When PrCu4Al8 (I4/mmm, No. 139) is calculated with r²SCAN, the width of the hyperbolic frequency range is 0.00 eV and the mean ε2 over 800–2500 nm (interband only, no Drude term) is 56.

We ran r²SCAN on Ni6GeB2 (Immm) and found that its width of the hyperbolic frequency range is 0.00 eV and its mean ε2 over 800–2500 nm (interband only, no Drude term) is 50.

When Rh3Pd2Ga3 (Immm) is calculated with r²SCAN, the width of the hyperbolic frequency range is 0.00 eV and the mean ε2 over 800–2500 nm (interband only, no Drude term) is 40.

We ran r²SCAN on La2RuZn2 (C2/m) and found that its width of the hyperbolic frequency range is 0.00 eV and its mean ε2 over 800–2500 nm (interband only, no Drude term) is 40.

We ran r²SCAN on SrIrPtGe<sub>2</sub> (P4/nmm) and found that its width of the hyperbolic frequency range is 0.00 eV and its mean ε2 over 800–2500 nm (interband only, no Drude term) is 32.

When NaLiSn2S4 (Fmm2) is calculated with r²SCAN, the width of the hyperbolic frequency range is 1.36 eV and the mean ε2 over 800–2500 nm (interband only, no Drude term) is 1.9.

We ran r²SCAN on La<sub>3</sub>Ag<sub>2</sub>Al (P4/mmm) and found that its width of the hyperbolic frequency range is 0.00 eV and its mean ε2 over 800–2500 nm (interband only, no Drude term) is 37.

We ran r²SCAN on ZrCu<sub>6</sub>Al<sub>6</sub> (Immm) and found that its width of the hyperbolic frequency range is 0.00 eV and its mean ε2 over 800–2500 nm (interband only, no Drude term) is 34.

When Rh<sub>12</sub>Ir<sub>3</sub>Cu (P4/mmm) is calculated with r²SCAN, the width of the hyperbolic frequency range is 0.00 eV and the mean ε2 over 800–2500 nm (interband only, no Drude term) is 104.

We ran r²SCAN on BaSr<sub>2</sub>CaPd (P4/mmm) and found that its width of the hyperbolic frequency range is 0.00 eV and its mean ε2 over 800–2500 nm (interband only, no Drude term) is 23.

When Nb2MoIr (P4/mmm) is calculated with r²SCAN, the width of the hyperbolic frequency range is 0.00 eV and the mean ε2 over 800–2500 nm (interband only, no Drude term) is 41.

We ran r²SCAN on Y2Pd6P3 (P-62m) and found that its width of the hyperbolic frequency range is 0.00 eV and its mean ε2 over 800–2500 nm (interband only, no Drude term) is 34.

When Sr<sub>2</sub>CaPd<sub>3</sub>As<sub>4</sub> (P-4m2) is calculated with r²SCAN, the width of the hyperbolic frequency range is 0.00 eV and the mean ε2 over 800–2500 nm (interband only, no Drude term) is 25.

When Zr<sub>4</sub>Pt (I4/mmm) is calculated with r²SCAN, the width of the hyperbolic frequency range is 0.00 eV and the mean ε2 over 800–2500 nm (interband only, no Drude term) is 52.

We ran r²SCAN on Pa<sub>2</sub>Pt<sub>4</sub>BeSi<sub>3</sub> (P-4m2) and found that its width of the hyperbolic frequency range is 0.00 eV and its mean ε2 over 800–2500 nm (interband only, no Drude term) is 31.

We ran r²SCAN on La4CoZn3 (P4/mmm) and found that its width of the hyperbolic frequency range is 0.00 eV and its mean ε2 over 800–2500 nm (interband only, no Drude term) is 36.

When Ga<sub>5</sub>Sn<sub>2</sub> (C2/m) is calculated with r²SCAN, the width of the hyperbolic frequency range is 0.00 eV and the mean ε2 over 800–2500 nm (interband only, no Drude term) is 73.

When Ba<sub>3</sub>Pd<sub>2</sub>Ag<sub>7</sub> (R-3m) is calculated with r²SCAN, the width of the hyperbolic frequency range is 0.00 eV and the mean ε2 over 800–2500 nm (interband only, no Drude term) is 36.

We ran r²SCAN on Y<sub>2</sub>Ni<sub>4</sub>CuP<sub>3</sub> (P-4m2) and found that its width of the hyperbolic frequency range is 0.00 eV and its mean ε2 over 800–2500 nm (interband only, no Drude term) is 32.

When Ni4InSi (Pmc21) is calculated with r²SCAN, the width of the hyperbolic frequency range is 0.00 eV and the mean ε2 over 800–2500 nm (interband only, no Drude term) is 51.

When Ca<sub>2</sub>Zn<sub>7</sub> (R-3m) is calculated with r²SCAN, the width of the hyperbolic frequency range is 0.00 eV and the mean ε2 over 800–2500 nm (interband only, no Drude term) is 46.

When Ti<sub>5</sub>Sb<sub>3</sub>P (P6<sub>3</sub>/mcm) is calculated with r²SCAN, the width of the hyperbolic frequency range is 0.00 eV and the mean ε2 over 800–2500 nm (interband only, no Drude term) is 42.

We ran r²SCAN on Cu<sub>3</sub>Sn (Cmcm) and found that its width of the hyperbolic frequency range is 0.00 eV and its mean ε2 over 800–2500 nm (interband only, no Drude term) is 21.

We ran r²SCAN on SrAu<sub>3</sub>Ga<sub>5</sub> (Cmcm) and found that its width of the hyperbolic frequency range is 0.00 eV and its mean ε2 over 800–2500 nm (interband only, no Drude term) is 54.

We ran r²SCAN on TaV<sub>5</sub>Mo<sub>6</sub> (Immm) and found that its width of the hyperbolic frequency range is 0.00 eV and its mean ε2 over 800–2500 nm (interband only, no Drude term) is 34.

When GeNb<sub>4</sub>Se<sub>8</sub> (P6<sub>3</sub>/mmc) is calculated with r²SCAN, the width of the hyperbolic frequency range is 0.20 eV and the mean ε2 over 800–2500 nm (interband only, no Drude term) is 4.1.

When ordered SrRh<sub>2</sub>Sn<sub>0.5</sub>Ge<sub>1.5</sub> (P-4m2) is calculated with r²SCAN, the width of the hyperbolic frequency range is 0.00 eV and the mean ε2 over 800–2500 nm (interband only, no Drude term) is 41.

When Sc4Pt5Al (P4/mmm) is calculated with r²SCAN, the width of the hyperbolic frequency range is 0.00 eV and the mean ε2 over 800–2500 nm (interband only, no Drude term) is 29.

When Hf<sub>4</sub>GaSiC<sub>2</sub> (P-6m2) is calculated with r²SCAN, the width of the hyperbolic frequency range is 0.00 eV and the mean ε2 over 800–2500 nm (interband only, no Drude term) is 29.

We ran r²SCAN on Mg<sub>2</sub>AgGa<sub>3</sub> (Fmmm) and found that its width of the hyperbolic frequency range is 0.00 eV and its mean ε2 over 800–2500 nm (interband only, no Drude term) is 31.

When Au<sub>2</sub>HfIn (P4/mmm) is calculated with r²SCAN, the width of the hyperbolic frequency range is 0.00 eV and the mean ε2 over 800–2500 nm (interband only, no Drude term) is 34.

We ran r²SCAN on Y<sub>2</sub>RhPd (Pmc2<sub>1</sub>) and found that its width of the hyperbolic frequency range is 0.00 eV and its mean ε2 over 800–2500 nm (interband only, no Drude term) is 34.